Simulation summary

The reaction RuO4 → RuO4* (in which the surface's Si-N bond parts) at a full inhibitor layer of CF3COOH (bound by CF3COOH + NH2* → C2O2F3* + NH3; 3.4 per nm²) on a-Si3N4 with 4.3 NH2/nm² and 4.3 NH/nm² (surface cell area 1.16 nm², p = 10 Pa) was studied in transition-state theory on optB88-vdW//r2SCAN+rVV10 (remark: not checked against measurements; from a constrained structure, not a true saddle; its edge-sharing tetrahedra may be unusually reactive; one patch of a glass that a learned potential made; the final products' energy is unknown; the slab has a lower form; with estimated vibrations), where its log10 of the net rate per site in s⁻¹, ignoring competing reactions (150 °C) equals -36.6, its log10 of the net rate per site in s⁻¹, ignoring competing reactions (250 °C) equals -29.5 and its log10 of the net rate per site in s⁻¹, ignoring competing reactions (350 °C) equals -24.6.
Within transition-state theory on optB88-vdW//r2SCAN+rVV10, the reaction O-[C5H15N2Si]* + MoO2Cl2 → O-MoOCl2(O[C5H15N2Si])* at a full inhibitor layer of tris(dimethylamino)(methyl)silane (bound by SiMe(NMe2)3 + H* → SiC5H15N2* + C2H7N; 1.8 per nm²) on a-Al2O3 (7.2 OH/nm²) (surface cell area 1.11 nm², p = 10 Pa) (remark: not checked against measurements; one patch of a glass that a learned potential made; other bonds change too; the product can fall back, so it assumes a further step that takes 1 s; the slab has a lower form; with estimated vibrations) is found to have a log10 of the net rate per site in s⁻¹, ignoring competing reactions (250 °C) of -6.8, a log10 of the net rate per site in s⁻¹, ignoring competing reactions (400 °C) of -8.4 and a log10 of the net rate per site in s⁻¹, ignoring competing reactions (550 °C) of -9.5.
Within transition-state theory on optB88-vdW//r2SCAN+rVV10, the reaction O-H* + Ru(EtCp)2 → O-Ru(EtCp)* + EtCpH (Ru(EtCp)2 = bis(ethylcyclopentadienyl)ruthenium) at a full inhibitor layer of trimethoxy(phenyl)silane (bound by SiPh(OMe)3 + H* → SiC8H11O2* + CH4O; 2.1 per nm²) on a-SiO2 (4.1 OH/nm²) (surface cell area 1.45 nm², p = 10 Pa) (remark: not checked against measurements; one patch of a glass that a learned potential made; the slab has a lower form; with estimated vibrations) is found to have a log10 of the net rate per site in s⁻¹, ignoring competing reactions (150 °C) of -25.0, a log10 of the net rate per site in s⁻¹, ignoring competing reactions (250 °C) of -20.9 and a log10 of the net rate per site in s⁻¹, ignoring competing reactions (350 °C) of -18.0.
The reaction Hf(NMe2)4 → Hf(NMe2)3* + NMe2* (Hf(NMe2)4 = tetrakis(dimethylamido)hafnium) at a full inhibitor layer of bis(dimethylamino)dimethylsilane (bound by SiMe2(NMe2)2 → SiC4H12N* + C2H6N*; 1.3 per nm²), less one molecule per cell, on clean (001) surface of C54-type TiSi2 (surface cell area 1.57 nm², p = 10 Pa) was studied in transition-state theory on optB88-vdW//r2SCAN+rVV10 (remark: not checked against measurements; the product can fall back, so it assumes a further step that takes 1 s; the slab has a lower form; with estimated vibrations), where its log10 of the net rate per site in s⁻¹, ignoring competing reactions (150 °C) equals -0.3, its log10 of the net rate per site in s⁻¹, ignoring competing reactions (250 °C) equals 0.0 and its log10 of the net rate per site in s⁻¹, ignoring competing reactions (350 °C) equals 0.2.
The reaction Hf(NO3)4 → HfN4O12* (with its ring open) at a full inhibitor layer of acetylacetone (enol) (bound by Hacac → C5H7O2* + ½ H2; 2.5 per nm²) on Ru(0001) (clean surface) (surface cell area 1.57 nm², p = 10 Pa) was studied in transition-state theory on optB88-vdW//r2SCAN+rVV10 (remark: not checked against measurements; from a constrained structure, not a true saddle; the adsorbed precursor is ionized, so this holds only at about one per cell; the inhibitors move aside, over an unknown barrier; the rate leaves out the wait in a deeper state, so may be far too fast; the top may be a constrained point on the way into the layer; with estimated vibrations), where its log10 of the net rate per site in s⁻¹, ignoring competing reactions (150 °C) equals 1.1, its log10 of the net rate per site in s⁻¹, ignoring competing reactions (250 °C) equals 0.6 and its log10 of the net rate per site in s⁻¹, ignoring competing reactions (350 °C) equals 0.2.
The reaction C6H6N* + H2 → aniline + H* at a full inhibitor layer of aniline (bound by aniline + OH* → C6H6N* + H2O; 4.2 per nm²) on amorphous HfO2 with 6.7 OH per nm² (1.19 nm² cell, gas at 10 Pa) was studied in transition-state theory on ωB97M-V//r2SCAN+rVV10 (remark: r2SCAN+rVV10 missed its lab check on layers' densities and losses; a lower path may exist; one patch of a glass that a learned potential made; the loss may only thin the layer), where its log10 of the net rate per site in s⁻¹, ignoring competing reactions (150 °C) equals -11.2, its log10 of the net rate per site in s⁻¹, ignoring competing reactions (250 °C) equals -8.1, its log10 of the net rate per site in s⁻¹, ignoring competing reactions (350 °C) equals -6.3 and its log10 of the net rate per site in s⁻¹, ignoring competing reactions (450 °C) equals -5.1.
Within transition-state theory on HSE06-D3(BJ)//r2SCAN+rVV10, the reaction N-H* + SiMe3(NMe2) → N-SiMe3* + HNMe2 (SiMe3(NMe2) = (dimethylamino)trimethylsilane) on Si(100)-(2×1) with one Si–NH2 and one Si–H per dimer and all Si–NH2 sites along the same edge of the row (surface cell area 1.18 nm², p = 10 Pa) (remark: r2SCAN+rVV10 missed its lab check on sticking probabilities) is found to have a log10 of the net rate per site in s⁻¹, ignoring competing reactions (150 °C) of -11.7, a log10 of the net rate per site in s⁻¹, ignoring competing reactions (250 °C) of -9.9, a log10 of the net rate per site in s⁻¹, ignoring competing reactions (350 °C) of -8.7 and a log10 of the net rate per site in s⁻¹, ignoring competing reactions (450 °C) of -7.9.
The reaction MoCl5 → MoCl4* + Cl* at a full inhibitor layer of (dimethylamino)trimethylsilane (bound by SiMe3(NMe2) → SiC5H14N* + ½ H2; 2.0 per nm²) on Mo(110) (clean surface) (surface cell area 1.54 nm², p = 10 Pa) was studied in transition-state theory on optB88-vdW//r2SCAN+rVV10 (remark: not checked against measurements; from a constrained structure, not a true saddle; the inhibitors move aside, over an unknown barrier; with estimated vibrations), where its log10 of the net rate per site in s⁻¹, ignoring competing reactions (250 °C) equals 4.1, its log10 of the net rate per site in s⁻¹, ignoring competing reactions (400 °C) equals 4.1 and its log10 of the net rate per site in s⁻¹, ignoring competing reactions (550 °C) equals 4.0.
Within transition-state theory on optB88-vdW//r2SCAN+rVV10, the reaction [C4H9S]* + Hf(OiPr)4 → OiPr* + [C4H9S]Hf(OiPr)3 (Hf(OiPr)4 = tetraisopropoxohafnium) at a full inhibitor layer of butanethiol (bound by BuSH → C4H9S* + ½ H2; 6.1 per nm²), less one molecule per cell, on bare Cu(111) (1.48 nm² cell, gas at 10 Pa) (remark: not checked against measurements; a higher saddle may lie on the way; a surface atom is drawn up, over an unknown barrier; an inhibitor lifts off the surface, over an unknown barrier; from a constrained structure, not a true saddle; the separated products may be too high; the true top may be higher; with estimated vibrations) is found to have a log10 of the net rate per site in s⁻¹, ignoring competing reactions (150 °C) of -20.4, a log10 of the net rate per site in s⁻¹, ignoring competing reactions (250 °C) of -17.3 and a log10 of the net rate per site in s⁻¹, ignoring competing reactions (350 °C) of -15.1.
The reaction HfCp(NMe2)3 → C11H22HfN3* + H* (by C-H scission; HfCp(NMe2)3 = (cyclopentadienyl)tris(dimethylamido)hafnium) at a full inhibitor layer of trimethoxy(propyl)silane (bound by Si(nPr)(OMe)3 → SiC5H13O2* + CH2O* + ½ H2; 2.0 per nm²) on W(110) (clean surface) (surface cell area 1.48 nm², p = 10 Pa) was studied in transition-state theory on rev-vdW-DF2//r2SCAN+rVV10 (remark: not checked against measurements; a product has no bond to the surface, and might desorb; assumes that the H is carried off; the inhibitors move aside, over an unknown barrier; with estimated vibrations), where its log10 of the net rate per site in s⁻¹, ignoring competing reactions (150 °C) equals -17.4, its log10 of the net rate per site in s⁻¹, ignoring competing reactions (250 °C) equals -15.4 and its log10 of the net rate per site in s⁻¹, ignoring competing reactions (350 °C) equals -14.1.